Calculated properties

Compound, Symmetry, Case, Functional, Result, experiment
orthorhombic ZrCuAl, Imma, -, v2-sregTM, density of states within about 0.2 eV of the Fermi level 1.178 states/eV per atom, -
rhombohedral Fe3Sn2, R-3m, at 4.5 GPa, r2SCAN meta-GGA, density of states within about 0.2 eV of the Fermi level 0.450 states/eV per atom; spin polarisation near the Fermi level -13.97 %; largest spin moment on one atom 2.403 μB, "Fe3Sn2 (rhombohedral, R-3m) at ambient pressure: ordered moment 2.02 μB (for Fe, 4.2 K)"
orthorhombic Fe7Ni, Cmmm, +3.6% biaxial strain in the (001) plane, WC, density of states within about 0.2 eV of the Fermi level 1.015 states/eV per atom; spin polarisation near the Fermi level 12.74 %; largest spin moment on one atom 2.458 μB, -
hexagonal VNiGe, P-6m2, +4.5% shear strain between [0001] and [1-100], r2SCAN meta-GGA, density of states within about 0.2 eV of the Fermi level 0.995 states/eV per atom; mean Fermi velocity 1.912 10⁵ m/s; energy relative to the unstrained cell 6.276 meV/atom; shear stress 3.522 GPa, -
Pt3Si, C2/m, -0.75% biaxial strain in the (001) plane, HSE06 hybrid DFT, density of states within about 0.2 eV of the Fermi level 0.138 states/eV per atom, -
tetragonal Ir2PtPd, P4/mmm, on the lattice of Ir2PtNi, r2SCAN+rVV10, density of states within about 0.2 eV of the Fermi level 0.974 states/eV per atom; mean Fermi velocity 4.642 10⁵ m/s, -
A15 Ta3Sn, -, at 4 GPa, LAK, density of states within about 0.2 eV of the Fermi level 0.983 states/eV per atom, -
trigonal barium silicide, -, +0.8% uniaxial strain along [11-20], vdW-DF3-opt1, density of states within about 0.2 eV of the Fermi level 0.328 states/eV per atom; mean Fermi velocity 5.617 10⁵ m/s, -